DFT results

formula & symmetry & case & method & remark & computed band gap [eV] \\
\hline
Cu2CdSnTe4 & I-42m & +0.8% uniaxial strain along [001] & HSE & - & 0.7 \\
Fr2PdH6 & Fm-3m & at 3 GPa & HSE & - & 4.2 \\
NbLu$_2$LiO$_6$ & R3, no. 146 & - & TASK & - & 4.8 \\
Heusler Co$_2$TiGe & - & (110)-plane biaxial strain: +2% & HSE & doubtful & 0.0 \\